| crystal | case | functional | remark | result |
|---|---|---|---|---|
| clean TiN(100) surface | reaction IiPr → C9H15N2* + H* (by C-H scission, on the surface's metal atoms; IiPr = 1,3-diisopropylimidazol-2-ylidene), 1.16 nm² cell, gas at 10 Pa | transition-state theory on r2SCAN+rVV10 | this method missed its lab check on sticking probabilities; crowded by its periodic images | Arrhenius activation energy of the surface reaction starting from the adsorbed state at 250 °C 1.55 eV; log10 of the frequency factor for reaction of the adsorbed molecule in s⁻¹ at 250 °C 12.2; log10 of the forward rate constant from the adsorbed state (s⁻¹) at 250 °C -2.7 |
| bare ruthenium(0001) | reaction [C5H6O2]H* + Ta(NMe2)5 → [C5H6O2]Ta(NMe2)4* + HNMe2 (Ta(NMe2)5 = pentakis(dimethylamido)tantalum) at a full inhibitor layer of acetylacetone (enol) (bound by Hacac → C5H7O2* + ½ H2; 2.5 per nm²), 1.57 nm² cell, gas at 10 Pa | transition-state theory on rev-vdW-DF2//r2SCAN+rVV10 | not checked against measurements; from a constrained structure, not a true saddle; with estimated vibrations | Arrhenius activation energy of the surface reaction starting from the adsorbed state at 250 °C 0.78 eV; log10 of the forward rate constant from the adsorbed state (s⁻¹) at 250 °C 1.5; log10 of the rate constant of the reverse reaction in s⁻¹ at 250 °C 2.6; log10 of the reaction probability per surface collision at 250 °C -10.5 |
| bare Cu(111) | reaction Ru(EtCp)2 → C14H17Ru* + H* (by C-H scission; Ru(EtCp)2 = bis(ethylcyclopentadienyl)ruthenium) at a full inhibitor layer of hexafluoroacetylacetone (enol) (bound by Hhfac → C5HO2F6* + ½ H2; 2.7 per nm²), less one molecule per cell,, 1.48 nm² cell, gas at 10 Pa | transition-state theory on r2SCAN+rVV10 | not checked against measurements; an unconfirmed saddle; the inhibitors move aside, over an unknown barrier; with estimated vibrations | Arrhenius activation energy of the surface reaction starting from the adsorbed state at 250 °C 1.49 eV; log10 of the frequency factor for reaction of the adsorbed molecule in s⁻¹ at 250 °C 13.9; log10 of the forward rate constant from the adsorbed state (s⁻¹) at 250 °C -0.5; log10 of the rate constant of the reverse reaction in s⁻¹ at 250 °C 1.9; log10 of the reaction probability per surface collision at 250 °C -6.0 |
| hydroxylated (0001) face of hexagonal wurtzite ZnO with OH in bridging positions at 5.6 groups per nm² | reaction MoO2Cl2 → MoO2Cl* + Cl*, 1.08 nm² cell, gas at 10 Pa | transition-state theory on optB88-vdW//r2SCAN+rVV10 | r2SCAN+rVV10 missed its lab check on sticking probabilities; a higher saddle may lie on the way; a lower path may exist; includes a rearrangement of the surface; other bonds change too; the polar slab has an unscreened field | Arrhenius activation energy of the surface reaction starting from the adsorbed state at 250 °C 0.20 eV; log10 of the forward rate constant from the adsorbed state (s⁻¹) at 250 °C 10.8; log10 of the forward rate per site in s⁻¹ at 250 °C, ignoring the reverse reaction 4.2 |
| 4H-SiC(0001), with one OH on each top Si atom | reaction OH* + BuSH → SBu* + H2O (BuSH = butanethiol), 0.98 nm² cell, gas at 10 Pa | transition-state theory on HSE06-D3(BJ)//r2SCAN+rVV10 | r2SCAN+rVV10 missed its lab check on sticking probabilities; a higher saddle may lie on the way; on the hexagonally stacked one of this polytype's two terraces | Arrhenius activation energy of the surface reaction starting from the adsorbed state at 250 °C 3.15 eV; log10 of the forward rate constant from the adsorbed state (s⁻¹) at 250 °C -19.8; log10 of the rate constant of the reverse reaction in s⁻¹ at 250 °C -10.4; log10 of the reaction probability per surface collision at 250 °C -32.8 |
| amorphous SiO2 surface bearing 4.1 OH groups per nm² | reaction [C2H2O2]H* + RuO4 → [C2H2O2]ORuO2(OH)* at a full inhibitor layer of acetic acid (bound by AcOH + OH* → C2H3O2* + H2O; 3.4 per nm²), 1.45 nm² cell, gas at 10 Pa | transition-state theory on rev-vdW-DF2//r2SCAN+rVV10 | not checked against measurements; one patch of a glass that a learned potential made; the slab has a lower form; with estimated vibrations | Arrhenius activation energy of the surface reaction starting from the adsorbed state at 250 °C 1.25 eV; log10 of the forward rate constant from the adsorbed state (s⁻¹) at 250 °C -0.8; log10 of the rate constant of the reverse reaction in s⁻¹ at 250 °C -3.2; log10 of the reaction probability per surface collision at 250 °C -13.0 |
| a-Si3N4 with an areal density of 4.3 per nm² for NH2 and 4.3 per nm² for NH | reaction [C2H3O2]* + HfCp2Cl2 → Cl* + [C2H3O2]Hf(C5H5)2Cl (HfCp2Cl2 = dichlorobis(cyclopentadienyl)hafnium) at a full inhibitor layer of acetic acid (bound by AcOH + NH2* → C2H3O2* + NH3; 4.3 per nm²), 1.16 nm² cell, gas at 10 Pa | transition-state theory on ωB97M-V//r2SCAN+rVV10 | not checked against measurements; from a constrained structure, not a true saddle; its edge-sharing tetrahedra may be unusually reactive; one patch of a glass that a learned potential made; the slab has a lower form; with estimated vibrations | Arrhenius activation energy of the surface reaction starting from the adsorbed state at 250 °C 2.43 eV; log10 of the forward rate constant from the adsorbed state (s⁻¹) at 250 °C -12.1; log10 of the reaction probability per surface collision at 250 °C -20.4 |
| bare tungsten(110) | reaction Hf(OtBu)4 → C16H35HfO4* + H* (by C-H scission; Hf(OtBu)4 = tetrakis(tert-butoxo)hafnium), 1.48 nm² cell, gas at 10 Pa | transition-state theory on rev-vdW-DF2//r2SCAN+rVV10 | this method missed its lab check on sticking probabilities | Arrhenius activation energy of the surface reaction starting from the adsorbed state at 250 °C 0.34 eV; log10 of the forward rate constant from the adsorbed state (s⁻¹) at 250 °C 10.0; log10 of the rate constant of the reverse reaction in s⁻¹ at 250 °C 4.1; log10 of the reaction probability per surface collision at 250 °C 0.0 |
| dimerized Si(100)-(2×1) slab bearing one NH2 per dimer along one side of the row and one H per dimer along the other | reaction NH2* + BuSH → SBu* + NH3 (BuSH = butanethiol), 1.18 nm² cell, gas at 10 Pa | transition-state theory on ωB97M-V//r2SCAN+rVV10 | r2SCAN+rVV10 missed its lab check on sticking probabilities | Arrhenius activation energy of the surface reaction starting from the adsorbed state at 250 °C 0.66 eV; log10 of the forward rate constant from the adsorbed state (s⁻¹) at 250 °C 3.8; log10 of the rate constant of the reverse reaction in s⁻¹ at 250 °C 3.3; log10 of the reaction probability per surface collision at 250 °C -8.2 |
| amorphous Ta2O5 with 4.7 OH per nm² | reaction Ru(dmbd)(CO)3 → Ru(dmbd)(CO)2* + CO (Ru(dmbd)(CO)3 = tricarbonyl(2,3-dimethylbutadiene)ruthenium), 1.27 nm² cell, gas at 10 Pa | transition-state theory on HSE06-D3(BJ)//r2SCAN+rVV10 | r2SCAN+rVV10 missed its lab check on sticking probabilities; one patch of a glass that a learned potential made; other bonds change too; the slab has a lower form | Arrhenius activation energy of the surface reaction starting from the adsorbed state at 250 °C 1.87 eV; log10 of the forward rate constant from the adsorbed state (s⁻¹) at 250 °C -4.5; log10 of the rate constant of the reverse reaction in s⁻¹ at 250 °C 6.8; log10 of the reaction probability per surface collision at 250 °C -11.0 |
| amorphous InGaZnO4 with 6.9 OH per nm² | reaction O-H* + Ru(EtCp)2 → O-Ru(EtCp)* + EtCpH (Ru(EtCp)2 = bis(ethylcyclopentadienyl)ruthenium) at a full inhibitor layer of (dimethylamino)trimethylsilane (bound by SiMe3(NMe2) + H* → SiC3H9* + C2H7N; 3.4 per nm²), 1.16 nm² cell, gas at 10 Pa | transition-state theory on HSE06-D3(BJ)//r2SCAN+rVV10 | not checked against measurements; crowded by its periodic images; from a constrained structure, not a true saddle; one patch of a glass that a learned potential made; the slab has a lower form; with estimated vibrations | Arrhenius activation energy of the surface reaction starting from the adsorbed state at 250 °C 5.36 eV; log10 of the forward rate constant from the adsorbed state (s⁻¹) at 250 °C -39.0 |
| amorphous Al2O3 surface bearing 7.2 OH groups per nm² | reaction O-[C6H15Si]* + MoO2Cl2 → O-MoOCl2(O[C6H15Si])* at a full inhibitor layer of butyl(dimethylamino)dimethylsilane (bound by SiMe2(nBu)(NMe2) + H* → SiC6H15* + C2H7N; 2.7 per nm²), 1.11 nm² cell, gas at 10 Pa | transition-state theory on rev-vdW-DF2//r2SCAN+rVV10 | not checked against measurements; a higher saddle may lie on the way; an unconfirmed saddle; one patch of a glass that a learned potential made; the slab has a lower form; with estimated vibrations | Arrhenius activation energy of the surface reaction starting from the adsorbed state at 400 °C 1.27 eV; log10 of the forward rate constant from the adsorbed state (s⁻¹) at 400 °C 1.9; log10 of the rate constant of the reverse reaction in s⁻¹ at 400 °C 1.9; log10 of the forward rate per site in s⁻¹ at 400 °C, ignoring the reverse reaction -8.7 |